Calculated properties

We ran r²SCAN+SOC on K2NaVF6 (R-3m) and found that its orbital moment per V atom (M ∥ c) is -0.024 μB and its orbital magnetic moment of vanadium with spins along the a axis is -0.039 μB.

We ran r²SCAN+rVV10 on orthorhombic MgHg2Se2S (Cmc21, #36) and found that its ∂E_g/∂p is 39.5 meV/GPa, its calculated hydrostatic deformation potential of the gap (dE_g/dlnV) is -2.16 eV, its calculated change in the smallest direct energy gap per unit volumetric strain is -2.16 eV and its bulk modulus −V(∂P/∂V) is 54.7 GPa.